Simulation summary

Calculations on Al(CH3)3 adsorbed on Al-terminated Al3Ti(110) precovered with 3.6 CH3CH(CH3)O per nm² (1.4 nm² cell) with rev-vdW-DF2 (remark: an adsorbed state may be short-lived) yield an intra-adsorbate Al–C bond length of 1.97 Å.